First-principles data

TiAg₂In (space group Fm3̄m, no. 225) by PET-OMAD-S (machine-learned potential) → Voigt–Reuss–Hill shear modulus 23.41 GPa, E_VRH 65.51 GPa, elastic stiffness constant C11 111.7 GPa, elastic stiffness constant C12 107.1 GPa, elastic stiffness constant C44 67.36 GPa, polycrystalline Poisson's ratio ν (Hill average) 0.400
Ir3Si2Al (space group P4/mmm) by PET-OMAD-S (machine-learned potential) → Voigt–Reuss–Hill shear modulus 86.03 GPa, E_VRH 230.8 GPa, elastic stiffness constant C11 417.1 GPa, elastic stiffness constant C12 117.3 GPa, elastic stiffness constant C13 189.2 GPa, elastic stiffness constant C33 352.1 GPa
In3GaSe4 (space group R3m) by rVV10 → Voigt–Reuss–Hill shear modulus 14.51 GPa, E_VRH 37.27 GPa, elastic stiffness constant C11 64.71 GPa, elastic stiffness constant C12 21.00 GPa, elastic stiffness constant C13 14.97 GPa, elastic stiffness constant C33 38.34 GPa
ordered Sr₂Si₀.₅Ge₀.₅O₄ (space group F222, no. 22) by DFT (PBEsol) → Voigt–Reuss–Hill shear modulus 30.66 GPa, E_VRH 82.37 GPa, Γ-point frequency of the computational cell's topmost phonon branch 862.4 1/cm, ΔE_mix vs. Fddd Sr₂GeO₄ and Fddd Sr₂SiO₄ 3.386 meV atom⁻¹, polycrystalline Poisson's ratio ν (Hill average) 0.343, polycrystalline longitudinal sound velocity 5.364 km s⁻¹
CaZn₄O₅ (space group C2/m, no. 12) by rigid-ion Morse (force field) → Voigt–Reuss–Hill shear modulus 80.92 GPa, E_VRH 204.3 GPa, polycrystalline Poisson's ratio ν (Hill average) 0.263, polycrystalline longitudinal sound velocity 6.323 km s⁻¹, polycrystalline shear wave velocity 3.587 km s⁻¹, Debye temperature from elastic constants 549.8 K
Ta2NbC2Si (space group I4mm) by PET-MAD-S 1.6 (machine-learned potential) → Voigt–Reuss–Hill shear modulus 93.79 GPa, E_VRH 244.8 GPa, elastic stiffness constant C11 371.9 GPa, elastic stiffness constant C12 190.7 GPa, elastic stiffness constant C13 113.7 GPa, elastic stiffness constant C33 323.1 GPa
SrAu2In5 (space group C2/m) by MACE-MPA-0 (machine-learned potential) → Voigt–Reuss–Hill shear modulus 14.41 GPa, E_VRH 39.26 GPa, polycrystalline Poisson's ratio ν (Hill average) 0.362, polycrystalline longitudinal sound velocity 2.796 km s⁻¹, polycrystalline shear wave velocity 1.301 km s⁻¹, Debye temperature from elastic constants 147.8 K
Ag₂CdGeSe₄ (space group I4̄, no. 82) by DFT (PBEsol) → Voigt–Reuss–Hill shear modulus 14.69 GPa, E_VRH 40.53 GPa, elastic stiffness constant C11 68.87 GPa, elastic stiffness constant C12 50.02 GPa, elastic stiffness constant C13 50.08 GPa, elastic stiffness constant C33 66.03 GPa